Calculated properties

Task: estimate the rev-vdW-DF2 result for the reaction CH3CHCH3* → CH3CCH3* + H* on N/Ti-terminated TiN(100) (remark: this method missed its lab check).
Answer: activation energy from the adsorbed reactant 1.79 eV

Task: estimate the vdW-DF2 result for MeCHO adsorbed on Co(0001), with a full layer of H in fcc hollows (coverage 1.19 per nm², reacted: C2H5O (with H from the surface, on Co)) (remark: not checked against measurements; other products may be lower).
Answer: adsorption energy with surface reaction, referenced to the gas-phase molecule (exothermic negative) -0.69 eV

Q: What does r2SCAN meta-GGA give for Ag substituting for Ga in β-gallium(III) oxide (in its lowest form at each charge) (remark: not checked against measurements)?
A: The relaxation volume of the defect with charge +1, electron chemical potential at the VBM is 4.9 Å3 and the relaxation volume for q = +1, EF at the CBM is 12.1 Å3.

Q: What does scalar-relativistic Hartree-Fock give for an isolated Pd⁰–Hg⁰ atom pair (lowest electronic state found, head-on collision, by centre-of-mass energy) (remark: not checked against measurements)?
A: The distance of closest approach at 1000 eV is 0.750 Å and the distance of closest approach at 3000 eV is 0.552 Å.

Task: estimate the rev-vdW-DF2 result for an adlayer of atomic W on Si-terminated tetragonal WSi2(112) (1.24 nm² cell) (remark: not checked against measurements; lies above a mixture of thinner and denser layers in rev-vdW-DF2).
Answer: E_form per adsorbate (mean, 4.8 nm⁻², μ_W = bulk W) 1.17 eV

Task: estimate the r2SCAN meta-GGA result for an O atom (bonded to 1 Ga and 2 Zn; 3.41 Å from the defect) at interstitial H (charge +1; as a hydroxyl; nearest metals Ga at 2.5 Å, Ga at 2.7 Å, In at 2.8 Å, Ga at 3.3 Å and Ga at 3.9 Å) in low-density amorphous InGaZnO4 (4.75 g/cm³) (remark: such values missed their lab check; a learned potential made the glass; includes a lasting rearrangement of the glass).
Answer: ¹⁷O NMR quadrupolar coupling parameter C_Q 4.59 MHz and electric-field-gradient (EFG) asymmetry η 0.46

Q: What does RPBE ΔSCF on r2SCAN+rVV10 geometries give for a Ga atom (in C2H6Ga; bonded to 2 C, and to 2 Al of the surface) of reacted GaMe3 (split into C2H6Ga (on Al) and CH3 (on Al)) on clean Al(111) (coverage 0.91 per nm²) (remark: its lab check passed, but had no case like this; its calibration, in a metal, may not carry over; other products may be lower)?
A: The Ga 2p3/2 binding energy (referenced to the Fermi level, calibrated to one measured line) is 1116.19 eV.

Q: What does transition-state theory on HSE06-D3(BJ)//r2SCAN+rVV10 give for WCl5 adsorbed on a full inhibitor layer of aniline (bound by aniline + OH* → C6H6N* + H2O; 4.5 per nm²), less one molecule per cell, on amorphous Al2O3 with 7.2×10¹⁴ OH/cm² (1.11 nm² cell) (remark: not checked against measurements; one patch of a glass that a learned potential made; the slab has a lower form; with estimated vibrations)?
A: The Arrhenius Ea for molecular desorption at 400 °C is 0.66 eV, the lg(k_des/s⁻¹), molecular desorption, T = 250 °C is 10.3, the lg(k_des/s⁻¹), molecular desorption, T = 400 °C is 11.7 and the lg(k_des/s⁻¹), molecular desorption, T = 550 °C is 12.6.

Task: estimate the LAK + defect scattering theory result for N at an interstitial site in calcium monosilicide (CaSi) [Cmcm, No. 63] (remark: not checked against measurements).
Answer: direction-averaged residual resistivity per atomic percent in the dilute limit 47.6 μΩ cm per at.%

Q: What does r2SCAN+rVV10//rev-vdW-DF2 give for the BH2OH* fragmentation step giving BH2* + OH* on an W(110) slab (remark: not checked against measurements)?
A: The reaction energy relative to isolated adsorbed species, without coadsorbate interactions is -0.33 eV.

Task: estimate the r2SCAN meta-GGA result for a C vacancy complexed with O substituting for C in 3C-silicon carbide (in its lowest form at each charge) (remark: not checked against measurements).
Answer: algebraically smallest eigenvalue of Pij, the elastic dipole tensor, in the 0 charge state (positive if the crystal expands) -26.2 eV, median of the three elastic dipole tensor eigenvalues for the defect with charge 0 (positive when the crystal tends to expand) 4.6 eV and highest principal component of the elastic dipole tensor, P_max (charge state 0, positive for expansion of the host) 16.1 eV

Q: What does LAK with a full core hole on r2SCAN geometries give for an O atom (neighbours Ga at 1.83 Å (which has 4 O), Ga at 1.89 Å (4 O), Zn at 2.01 Å (4 O)) in amorphous InGaZnO_x (In/Ga/Zn molar ratio 1/3/2) (defect-free, quenched sample 4, 1 eV broadening, energy scale calibrated to ZnO's measured peak) (remark: such values missed their lab check; a learned potential made the glass)?
A: The photon energy at which the O K-edge absorption cross section first reaches 0.25 Mb is 532.61 eV, the center of mass of the O K-edge XAS spectrum between 528 and 548 eV is 538.62 eV and the energy of the sole O K-edge XANES peak is 536.6 eV.

Q: What does harmonic transition-state theory on r2SCAN+rVV10//rev-vdW-DF2 give for the reaction Ru(CH3C(O)CHC(CH2)O)(acac)2* → Ru(acac)2* + CH3C(O)CHC(CH2)O* on Ru(10-15) (acac: acetylacetonate) (remark: the same calculation in rev-vdW-DF2 missed its lab check on barriers)?
A: The log₁₀ of the forward rate constant kf (s⁻¹) at 200 °C is 6.8, the log₁₀ of the forward rate constant kf (s⁻¹) at 300 °C is 8.1, the log₁₀ of the forward rate constant kf (s⁻¹) at 400 °C is 9.0 and the log10(k_rev/s⁻¹) at 300 °C, per site at unit coverages is -3.3.

Task: estimate the PBE0-D3(BJ)//ωB97X-D3(BJ) result for gaseous RhCl4 (name: rhodium tetrachloride) (remark: not checked against measurements).
Answer: VIE 10.11 eV, adiabatic IE 9.76 eV, vertical electron affinity (VEA) 3.94 eV, adiabatic electron affinity Eea 4.67 eV and vertical detachment energy (VDE) of the anion 4.94 eV

Q: What does r2SCAN+rVV10 give for GeCl4 on H-terminated Si0.5Ge0.5(100)-(2×1), with one H per dimer atom (coverage 0.82 per nm², intact) (remark: one random arrangement of the alloy; at best metastable, as a reacted form is lower in r2SCAN+rVV10)?
A: The closest nonbonded contact between adsorbate Ge and surface H is 3.06 Å and the largest change in Ge–Cl bond distance upon adsorption is 0.007 Å.

Q: What does LAK on r2SCAN geometries give for an In atom (neighbours O at 2.07, 2.09, 2.14, 2.25 and 2.29 Å; nearest metal Ga at 3.02 Å; 5.42 Å from the defect) at an O vacancy (charge +1; the missing O was bonded to 2 In, 1 Ga and 1 Zn; nearest metals Ga at 1.8 Å, Zn at 1.9 Å, In at 2.7 Å, In at 2.7 Å and Zn at 3.3 Å) in amorphous In-Ga-Zn oxide (In:Ga:Zn = 2:1:2) (remark: a learned potential made the glass; this form is never the stable one in HSE06)?
A: The Ns↑ − Ns↓ in the atom's PAW sphere is 0.001 electrons, the p spin population ρp inside the atom's PAW sphere is 0.000 electrons and the l = 2 spin population in the atom's PAW augmentation sphere is 0.000 electrons.

Q: What does harmonic transition-state theory on rev-vdW-DF2 give for the reaction Rh(Me-amd)(CO)2* + O* → Rh(CH3NC(CH3)NCH2)(CO)2* + OH* on Rh(111) (Me-amd: N,N'-dimethylacetamidinate) (remark: this method missed its lab check on barriers; a bond is so stretched that an adsorbate may be little more than its pieces; a ligand is bound by another atom than usual)?
A: The log10(k_rev/s⁻¹) at 300 °C, per site at unit coverages is 3.0.

Q: What does non-spin-polarized r2SCAN+rVV10//rev-vdW-DF2 in VASP give for HCO* decomposition to CH* + O* on IrAl(110) (remark: the same calculation in rev-vdW-DF2 missed its lab check; these minima needn't be the lowest)?
A: The Ea (forward, from the last local minimum before the TS) is 1.102 eV and the reverse activation barrier from the local minimum immediately after the transition state is 0.968 eV.

Task: estimate the optB88-vdW//r2SCAN+rVV10 result for tricarbonyl(1,3-cyclohexadiene)ruthenium adsorbed on bare Cu(111) (0.88 nm² cell) (remark: not checked against measurements; a lower, reacted state exists).
Answer: molecular ΔE_ads (negative for binding) -0.68 eV

Task: estimate the LAK on r2SCAN geometries result for an O atom (bonded to 2 In and 1 Zn at 1.85 to 2.09 Å) in amorphous In-Ga-Zn oxide (In:Ga:Zn = 1:1:2) (defect-free, quenched sample 1) (remark: such values missed their lab check; a learned potential made the glass).
Answer: ¹⁷O NMR quadrupolar coupling parameter C_Q 4.93 MHz

Q: What does PBE0-D3(BJ)//ωB97X-D3(BJ) give for the gas-phase dissociative ionization e⁻ + HfCl2(NMe2) → HfCl(NMe2) + Cl⁺ + 2 e⁻ (remark: not checked against measurements; the spin-orbit correction may lower a closed shell slightly too much)?
A: The thermodynamic threshold (T = 0 K) is 18.33 eV.

Q: What does r2SCAN-D4//ωB97X-D3(BJ) give for gaseous SnH(OH)2 (name: hydridodihydroxotin) (remark: not checked against measurements)?
A: The VIE is 8.58 eV, the adiabatic IE is 7.76 eV, the vertical electron affinity (VEA) is 1.53 eV, the adiabatic electron affinity Eea is 2.25 eV and the vertical detachment energy (VDE) of the anion is 2.98 eV.

Q: What does HSE06-D3(BJ)//r2SCAN+rVV10 give for the ligand transfer O* + SF4 → O-SF3* + F*, which hands F to a top Hf atom (originally bonded to 6 O) on bare monoclinic HfO2(-111) (1.31 nm² cell) (remark: not checked against measurements)?
A: The reaction energy referenced to the separated reactants is -1.88 eV and the reaction energy from the separated reactants to the product, at the best site found is -1.96 eV.

Task: estimate the r2SCAN meta-GGA result for a Ga atom (bonded to 4 O; 3.18 Å from the defect) at an O vacancy (charge 0; the missing O was bonded to 1 In, 2 Ga and 1 Zn; nearest metals Ga at 1.6 Å, Ga at 1.7 Å, Zn at 1.8 Å, In at 2.8 Å and Ga at 3.2 Å) in amorphous InGaZnO_x (In/Ga/Zn molar ratio 1/3/6) (remark: such values missed their lab check; a learned potential made the glass).
Answer: ⁷¹Ga C_Q 9.4 MHz and electric-field-gradient (EFG) asymmetry η 0.41

Task: estimate the HSE06 + Boltzmann transport with a constant mean free path result for niobium trisulfide-HP [P2_1/m, No. 11] (r2SCAN structure, axes b < a < c) (remark: not checked against measurements; without dispersion, so weakly bound layers or chains may lie too far apart).
Answer: three-axis-averaged transverse orbital Δρ/ρ(0) at Bℓ = 100 T nm (ℓ the mean free path) 2.8 %, three-axis-averaged transverse orbital Δρ/ρ(0) at Bℓ = 1000 T nm (ℓ the mean free path) 150 %, orbital Δρ/ρ (B ∥ I, three-axis average, Bℓ = 100 T nm) 1.2 % and orbital Δρ/ρ (B ∥ I, three-axis average, Bℓ = 1000 T nm) 31 %

Q: What does PBE0-D3(BJ)//ωB97X-D3(BJ) give for the gas-phase dissociative ionization e⁻ + BEtCl → BCl⁺ + C2H5 + 2 e⁻ (remark: not checked against measurements)?
A: The thermodynamic threshold (T = 0 K) is 12.56 eV.

Task: estimate the PBEsol (partly with r2SCAN force constants) + T-matrix and Boltzmann transport result for Si on Ga's site in zinc-blende GaP [F-43m] (charge +1, no free-carrier scattering, 1e20 defects/cm³) (remark: the same calculation in r2SCAN missed its lab check on dopants that give free carriers; the defect's scattering is probably a little low).
Answer: phonon heat conductivity at a temperature of 200 K 99.0 W/m·K, phonon heat conductivity at a temperature of 400 K 49.0 W/m·K and phonon heat conductivity at a temperature of 600 K 31.4 W/m·K

Task: estimate the r2SCAN meta-GGA result for Au substituting for Si at the Σ19 (331)[1-10] symmetric tilt grain boundary in diamond-cubic Si (substituting on the most compressed Si site, charge 0, one solute atom per 0.97 nm²) (remark: not checked against measurements).
Answer: energy of the segregated solute minus that of the solute on a substitutional site in bulk Si 0.00 eV

Task: estimate the optB86b-vdW on r2SCAN geometries result for Sn substituting for Si in nickel monosilicide (NiSi) [Pnma, No. 62] (rich limits set by the pure elements or spontaneous vacancies, ignoring other compounds) (remark: not checked against measurements).
Answer: solution energy of Sn under Ni-rich conditions, relative to bulk Sn 0.26 eV and solution energy of Sn under Si-rich conditions, relative to bulk Sn 1.24 eV

Task: estimate the RPBE//rev-vdW-DF2 result for cyclo[CH(SiCl)CHCHCHCH]* ⟶ (Cp)* + SiCl* on Mo3Si(110) with Si termination (remark: the barrier may be far too high, as the path may not begin at the reactant's lowest pose).
Answer: activation energy from the adsorbed reactant 0.47 eV

Task: estimate the HSE06 on r2SCAN+rVV10 geometries result for anatase TiO2:Ga,Cl (1 Ga replacing Ti, 1 Cl replacing O, 8-formula-unit cell) (lowest arrangement found, stress-free, space group P1) (remark: not checked against measurements).
Answer: calculated bandgap 4.04 eV

Task: estimate the transition-state theory on CCSD(T)//PBE0-D3(BJ) result for the gas-phase reaction LuEt3 → LuHEt2 + C2H4 (remark: not checked against measurements; the saddle lies below the separated products).
Answer: log10 k∞ (s⁻¹) at 200 °C 4.0, log10 k∞ (s⁻¹) at 300 °C 5.6 and log10 k∞ (s⁻¹) at 400 °C 6.7